DFT results

A neutral Tl vacancy in LiTl2GaF6 in P-3m1 (30-atom cell) was studied in r2SCAN+rVV10, where its total spin moment per cell equals 1 μ_B and its max. atomic spin moment ms equals 0.330 μ_B.
triclinic RbCdSbBr5Cl in P1, no. 1 was studied in PET-OMat-S (machine-learned potential), where its atomic volume equals 39 A^3/atom.